Computed values

Co at the Σ9 (221)[1-10] symmetric tilt grain boundary in fcc Cu, 1.3 solute atoms per nm²
functional: DFT (r2SCAN)
remark: this method missed its lab check; the solute's site lies off the boundary plane
most negative segregation energy among the sites, from the most stable site in bulk Cu (negative = attractive): 0.00 eV